At the r2SCAN shifted to the HSE06 gap level, CsUO₂(SeO₃)Cl [P2₁/c] shows a long-wavelength index of refraction of 1.74, a high-frequency dielectric constant ε∞ of 3.01, an optical constant n at 589 nm of 1.77, a long-wavelength refractive-index anisotropy of 0.069, an optical birefringence at 589 nm of 0.076 and an Abbe number of 31.
At the r2SCAN+U level, RaFeTeO₆ [P312] shows an effective density of states in the valence band at 300 K of 1.5e+20 cm^-3, a splitting between the top valence band and the next same-spin band of 0.93 eV and an energy offset to the valence-band maximum of the other spin channel of 0.88 eV.
At the r²SCAN level, Nb₃Mo₅ [Im3̄m] shows a Mo–Mo nearest-neighbor distance of 2.77 Å and a distance between the nearest niobium and molybdenum atoms of 2.77 Å.
According to r²SCAN, CmF3 [P63/mmc] has an absolute difference between majority- and minority-spin VBM energies of 1.89 eV and an absolute difference between majority- and minority-spin CBM energies of 1.26 eV.
According to HSE, V₃Se₄S₂ [P6̄m2] has a computed E_gap of 0.0 eV.
At the HSE level, Na₂Li₂RhO₄ [C2/m] shows a computed E_gap of 1.6 eV.
At the HSE level, C₈H₁₂Cu₂O₈P₂ [P2₁/c] shows a computed E_gap of 3.0 eV.
At the r²SCAN level, Pt₈Ag [P3̄1m] shows a computed E_gap of 0.0 eV.
According to r2SCAN+rVV10, Ba₂PrInSe₅ [Cmc2₁] (remark: 4f levels left out) has an E above hull of 0.0 meV/atom and a density of 5.58 g/cm3.
At the r²SCAN level, HfNb₂Mn [Immm] (remark: metallic, and in good metals electrons carry most of the heat) shows a B/G ratio of 2.71, a longitudinal sound velocity of 4.98 km/s, a speed of sound (transverse waves) of 2.48 km/s, an average sound speed v_avg of 2.78 km/s, a Debye temperature TD of 322 K and a κ_min of 0.84 W/(m K).
According to r²SCAN, DyPdGe [Imm2] has a DOS at the Fermi level of 0.36 per eV per atom.
According to r²SCAN, Ca₂Mn₂C₃ [C2/m] has an elastic constant C44 of 20.7 GPa, an elastic constant C55 of 64.3 GPa, an elastic constant C66 of 63.7 GPa, an elastic constant C15 of -17.7 GPa, an elastic constant C25 of 8.5 GPa and an elastic constant C35 of -8.1 GPa.